Simulation summary

| Compound | Symmetry | Theory | Remark | Result |
|---|---|---|---|---|
| Ni2ZrMg | #123 | TPSS | - | average DOS within approximately ±0.2 eV of the Fermi level 0.671 states/eV per atom; mean Fermi speed 4.598 10⁵ m/s |
| TiLi2F6 | #225 | DFT-HSE06 | - | mass per unit volume 2.573 g/cm^3; ⟨dNN⟩ 2.044 angstrom; unit-cell parameter a 7.684 angstrom; average of the 12 shortest interatomic distances from the Li site 2.717 angstrom |
| AlAg2BSe4 | #82 | PET-OMAD-S (machine-learned potential) | - | E_form -0.3 eV atom⁻¹ |
| InCaO6I | #149 | DFT-HSE06 | - | V/N 14 Å3/atom |
| Al2GaIn3N6 | #156 | DFT-PBEsol | - | electron effective mass m* 0.10 mₑ |
| AgPtMn | #107 | DFT-PBEsol | doubtful: the cell is unstable against strain in DFT | single-crystal elastic constant C11 108.0 GPa; single-crystal elastic constant C12 195.8 GPa; single-crystal elastic constant C13 143.7 GPa; single-crystal elastic constant C33 156.4 GPa; single-crystal elastic constant C44 93.73 GPa |
| Cd5Y | #216 | MACE-MPA-0 (machine-learned potential) | without LO-TO splitting | highest optical phonon frequency at Γ 179 1/cm |
| AuSeCl | #2 | DD-RSH-CAM | - | theoretical energy gap 1.4 eV |